compound	system	functional	remark	result
α-cristobalite SiO2(101) with 4.9 single silanols per nm²	N atom (in C4H12NSi; bonded to 2 C and Si; accepting an H bond from O) of the adsorbed product of the step O-H* + SiH2(NEt2)2 → O-SiH2(NEt2)* + HNEt2, coverage 0.61 per nm²	HSE06 ΔSCF on r2SCAN+rVV10 geometries	not checked against measurements; the product may have lower forms	core-level N 1s binding-energy shift (relative to N bonded to 2 C and Si in gaseous SiH2(NEt2)2) 0.93 eV
monoclinic HfO2(-111) hydroxylated to 2.3 bridged and 2.3 terminal OH groups/nm²	N atom (bonded to C and N, and to Hf of the surface) of intact adsorbed 1,2,4-triazole, θ = 0.76 nm⁻²	r2SCAN ΔSCF on r2SCAN+rVV10 geometries	not checked against measurements	core-level N 1s binding-energy shift (relative to N bonded to C and N in gaseous triazole) -0.36 eV; initial-state part of the N 1s shift (relative to N bonded to C and N in gaseous triazole) 1.12 eV; final-state (screening) part of the N 1s shift (relative to N bonded to C and N in gaseous triazole) -1.48 eV
amorphous Al2O3 surface at a coverage of 7.2 OH per nm²	N atom (bonded to 2 C and Si, and to Al of the surface) of intact adsorbed SiH2(NMe2)2, θ = 0.90 nm⁻²	HSE06 ΔSCF on r2SCAN+rVV10 geometries	not checked against measurements; one small patch, and a learned potential made the glass; the surface is metastable, as it has a lower form	core-level N 1s binding-energy shift (relative to N bonded to 2 C and Si in gaseous SiH2(NMe2)2) 0.86 eV
bare amorphous InGaZnO4	N atom (bonded to 2 C and Zr, and to Ga of the surface) of intact adsorbed Zr(NMe2)4, coverage 0.86 per nm²	HSE06 ΔSCF on r2SCAN+rVV10 geometries	not checked against measurements; one small patch, and a learned potential made the glass; partly dissociated, with a bond stretched by over 18%	N 1s CLS (reference: N coordinated to 2 C and 1 Zr in a free Zr(NMe2)4 molecule) 1.25 eV